[r²SCAN+SOC] Ti4SiBi2(101) surface in I4/mcm, 11.1 Å film: density of electronic states g(E) within roughly 0.2 eV on either side of the Fermi level = 0.956 states/eV per atom
[DFT (PBEsol)] ordered W0.6Mo0.4(010) surface in Fmmm, 8.9 Å film (remark: doubtful): density of electronic states g(E) within roughly 0.2 eV on either side of the Fermi level = 0.831 states/eV per atom
[DFT (PBEsol)] orthorhombic SrNbO3(001) surface, 5.7 Å film (remark: doubtful): density of electronic states g(E) within roughly 0.2 eV on either side of the Fermi level = 0.427 states/eV per atom
[DFT (r2SCAN)] Sc2FePt in P4/mmm, (110) surface, 4.5 Å film: density of electronic states g(E) within roughly 0.2 eV on either side of the Fermi level = 0.792 states/eV per atom
[DFT (PBEsol)] Fe3Pt2Ni(110) surface in P4/mmm, 11.2 Å film: density of electronic states g(E) within roughly 0.2 eV on either side of the Fermi level = 0.810 states/eV per atom, spin polarization around the Fermi energy = -63.00 %, largest atomic spin magnetic moment = 3.136 μB
[DFT (PBEsol)] La2Pt2In in P4/mbm, (100) surface, 11.8 Å film (remark: doubtful): density of electronic states g(E) within roughly 0.2 eV on either side of the Fermi level = 0.682 states/eV per atom
[DFT (r2SCAN)] YCoAl2, (001) film, about 14 Å thick, with Si for the outermost Al: density of electronic states g(E) within roughly 0.2 eV on either side of the Fermi level = 0.622 states/eV per atom
[r²SCAN+rVV10] NiAgBi2(10-10) surface in P-3m1, 11.1 Å film: density of electronic states g(E) within roughly 0.2 eV on either side of the Fermi level = 0.461 states/eV per atom
[HISS] Ca6AuSb2(10-10) surface in P-62m, 14.2 Å film (remark: doubtful: the k-mesh, or the interpolation on it, may be too coarse): density of electronic states g(E) within roughly 0.2 eV on either side of the Fermi level = 0.196 states/eV per atom
[rev-vdW-DF2] In3Se(11-20) surface in R-3m, 7.8 Å film (remark: doubtful): density of electronic states g(E) within roughly 0.2 eV on either side of the Fermi level = 0.373 states/eV per atom
[DFT (PBEsol)] V2Fe3Al, (101) film, about 11 Å thick ({310} on the underlying cubic axes), with Co for the outermost Fe: density of electronic states g(E) within roughly 0.2 eV on either side of the Fermi level = 0.832 states/eV per atom, spin polarization around the Fermi energy = -1.60 %, largest atomic spin magnetic moment = 0.679 μB
[rMS-RPBEl] IrAuSn4, (101) film, about 11 Å thick ({111} on the underlying cubic axes), with Ge for the outermost Sn: density of electronic states g(E) within roughly 0.2 eV on either side of the Fermi level = 0.395 states/eV per atom
[hybrid DFT (HSE06)] IrCu(100) surface in P4/nmm, 10.8 Å film: density of electronic states g(E) within roughly 0.2 eV on either side of the Fermi level = 0.425 states/eV per atom
[DFT (r2SCAN)] USiS(100) surface in P4/nmm, 5.6 Å film: density of electronic states g(E) within roughly 0.2 eV on either side of the Fermi level = 0.832 states/eV per atom, spin polarization around the Fermi energy = 28.76 %, largest atomic spin magnetic moment = 2.382 μB
[vdW-DF-C09] RhPt5Pd4 in P4/mmm: density of electronic states g(E) within roughly 0.2 eV on either side of the Fermi level = 1.861 states/eV per atom
[DFT (r2SCAN)] CaScSb(100) surface in I4/mmm, 8.9 Å film: density of electronic states g(E) within roughly 0.2 eV on either side of the Fermi level = 1.212 states/eV per atom
[DFT (r2SCAN)] CaZnSn, (001) film, about 8 Å thick (on the ordered crystal's own axes): density of electronic states g(E) within roughly 0.2 eV on either side of the Fermi level = 0.231 states/eV per atom
[r²SCAN+SOC] MgAgSn(110) surface in F-43m, 18.2 Å film: density of electronic states g(E) within roughly 0.2 eV on either side of the Fermi level = 0.386 states/eV per atom
[DFT (r2SCAN)] IrIn in C2/m: density of electronic states g(E) within roughly 0.2 eV on either side of the Fermi level = 0.565 states/eV per atom
[v2-sregTM] Sc4In2O in I4/mmm: density of electronic states g(E) within roughly 0.2 eV on either side of the Fermi level = 0.544 states/eV per atom
[hybrid DFT (HSE06)] Au5Zn4Al in P4/mmm: density of electronic states g(E) within roughly 0.2 eV on either side of the Fermi level = 0.209 states/eV per atom
[DFT-LDA] TiNb2Ru3 in P4/mmm: density of electronic states g(E) within roughly 0.2 eV on either side of the Fermi level = 1.001 states/eV per atom
[hybrid DFT (HSE06)] Ti6CSb2(111) surface in Fm-3m, 9.6 Å film: density of electronic states g(E) within roughly 0.2 eV on either side of the Fermi level = 0.749 states/eV per atom
[HSEsol] LaRhNiAl2 in P4/nmm: density of electronic states g(E) within roughly 0.2 eV on either side of the Fermi level = 0.458 states/eV per atom
[OFR2] K2N2Cl in C2/m: density of electronic states g(E) within roughly 0.2 eV on either side of the Fermi level = 0.540 states/eV per atom
[optB86b-vdW] Rh2AgSi in P4/mmm: density of electronic states g(E) within roughly 0.2 eV on either side of the Fermi level = 0.471 states/eV per atom, average vF = 5.201 10⁵ m/s
[optPBE-vdW] VPt4Pd2 in C2/m, (110) surface, 7.0 Å film: density of electronic states g(E) within roughly 0.2 eV on either side of the Fermi level = 0.660 states/eV per atom
[r²SCAN+D3(BJ)] MgAg2Cu(100) surface in I4/mmm, 6.0 Å film: density of electronic states g(E) within roughly 0.2 eV on either side of the Fermi level = 0.329 states/eV per atom
[optB86b-vdW] Y3NiAl3Ge2 in P-62m: density of electronic states g(E) within roughly 0.2 eV on either side of the Fermi level = 0.505 states/eV per atom
[DFT (PBEsol)] Mg2NbPd3(110) surface in P4/mmm, 6.2 Å film: density of electronic states g(E) within roughly 0.2 eV on either side of the Fermi level = 0.555 states/eV per atom
[hybrid DFT (HSE06)] Mn2FeGa in Fm-3m: density of electronic states g(E) within roughly 0.2 eV on either side of the Fermi level = 0.434 states/eV per atom, spin polarization around the Fermi energy = -31.79 %, largest atomic spin magnetic moment = 3.585 μB
[DFT (r2SCAN)] Zr3Ti3GeSi2(10-10) surface in P-62m, 12.2 Å film: density of electronic states g(E) within roughly 0.2 eV on either side of the Fermi level = 0.904 states/eV per atom